non-crystalline In-Zn oxide of metal composition In:Zn = 1:2, O atom (neighbours Zn at 1.97 Å (which has 4 O), In at 2.10 Å (6 O), In at 2.14 Å (5 O), In at 2.40 Å (6 O)), defect-free, quenched sample 1, 1 eV broadening, energy scale calibrated to ZnO's measured peak
functional: LAK with a full core hole on r²SCAN geometries
remark: not checked against measurements; a learned potential made the glass
X-ray absorption cross-section σ at O K-edge peak 1 of 3: 0.95 Mb
σ_peak (O K-edge, 2nd of 3 peaks): 0.84 Mb
O K-edge NEXAFS cross section at the 3rd of 3 maxima: 0.40 Mb